In2GaP3 (space group Imm2), (010) surface, 6.1 Å film; DFT (PBEsol); average distance from each atom to its closest neighbor: 2.442 angstrom; slab thickness d between the centres of the outermost atoms: 4.327 angstrom; shortest nearest-neighbor distance: 2.405 angstrom
SnPtSSe3 (space group C2/m), isolated sheet, 2 ML; rev-vdW-DF2; CBM depth below vacuum: 5.21 eV